Calculated properties

We ran r²SCAN on the (001) surface of LaBi2O4Cl (space group P4/mmm) (remark: may be polar) and found that its E$_{surf}$ is 1.0 J/m².
We ran r²SCAN on the (30-1) surface of Hf2Ta4Rh5Ir2Sb7 (space group C2) (remark: may be polar) and found that its E$_{surf}$ is 1.7 J/m².
We ran r²SCAN+rVV10 on Ta$_{3}$O$_{6}$N (space group Cc) and found that its volume is 12 Å³/atom.
We ran r²SCAN on the (11-20) surface of Lu2ZrWRu4 (space group R-3m) and found that its electron work function is 4.0 eV.